Calculated properties

## Cu2O(100) with a bridging OH density of 5.6 nm⁻², as a model of the native oxide on Cu, tricarbonyl(trimethylenemethane)ruthenium adsorbed on a full inhibitor layer of aniline (bound by aniline + OH* → C6H6N* + H2O; 4.2 per nm²), 1.43 nm² cell
optB88-vdW//r²SCAN+rVV10 results
remark: not checked against measurements
adsorption energy for molecular (undissociated) adsorption, negative if favourable: -0.65 eV

## clean (0001) surface of ruthenium, RuO4 adsorbed on a full inhibitor layer of iodoethane (bound by EtI → C2H4* + I* + ½ H2; 2.5 per nm²), 1.57 nm² cell
r²SCAN+rVV10 results
remark: not checked against measurements; the inhibitors move aside, over an unknown barrier
adsorption energy for molecular (undissociated) adsorption, negative if favourable: -3.36 eV